Simulation summary

HfVSi [Pnma]; DFT-r2SCAN; formation energy from the elements: -0.76 eV/atom
Li2MgIrO4 [P2/m]; DFT-r2SCAN; μ_0M_s: 0.16 T; spin polarization ratio at the Fermi level: -95 %